DFT results

With r²SCAN+rVV10 and r²SCAN, we obtain for MgHg2Cd2Se5 [I-4m2] an elastic tensor component C11 of 77.2 GPa, an elastic tensor component C12 of 34.8 GPa, an elastic tensor component C13 of 48.0 GPa, an elastic tensor component C33 of 62.0 GPa, an elastic tensor component C44 of 21.1 GPa and an elastic tensor component C66 of 7.9 GPa.
With r²SCAN and HSE06, we obtain for BaCrTeO6 [C2] an elastic tensor component C11 of 226 GPa, an elastic tensor component C12 of 97.8 GPa, an elastic tensor component C13 of 53.6 GPa, an elastic tensor component C22 of 212 GPa, an elastic tensor component C23 of 50.9 GPa and an elastic tensor component C33 of 117 GPa.
Calculations on huntite-type YGa3(BO3)4 with r2SCAN yield an elastic tensor component C11 of 370 GPa, an elastic tensor component C12 of 213 GPa, an elastic tensor component C13 of 109 GPa, an elastic tensor component C33 of 248 GPa, an elastic tensor component C44 of 57.1 GPa and an elastic tensor component C14 of 20.8 GPa.
With r2SCAN, we obtain for Mg2AlVO6 [R3] an elastic tensor component C11 of 340 GPa, an elastic tensor component C12 of 127 GPa, an elastic tensor component C13 of 78.1 GPa, an elastic tensor component C33 of 287 GPa, an elastic tensor component C44 of 69.6 GPa and an elastic tensor component C14 of 35.9 GPa.
With r2SCAN, we obtain for LaY3O6 [C2] an elastic tensor component C46 of -1.0 GPa.
Calculations on YAsS3 [Ama2] with r²SCAN+rVV10 and r²SCAN yield an elastic tensor component C44 of 28.0 GPa, an elastic tensor component C55 of 8.6 GPa and an elastic tensor component C66 of 12.7 GPa.
With r2SCAN, we obtain for AgMg2InS4 [Cm] an elastic tensor component C11 of 78.8 GPa, an elastic tensor component C12 of 42.0 GPa, an elastic tensor component C13 of 41.9 GPa, an elastic tensor component C22 of 84.6 GPa, an elastic tensor component C23 of 45.8 GPa and an elastic tensor component C33 of 77.6 GPa.
With r2SCAN, we obtain for GeO2 [C2] an elastic tensor component C46 of 5.1 GPa.